| Compound | Space group | System | Method | Surface energy [J/m2] |
|---|---|---|---|---|
| Ag1 Pd1 Sc2(1 1 0) surface | P4/mmm | 7.0 Å thin film | r²SCAN+D3(BJ)-ATM | 1.4 |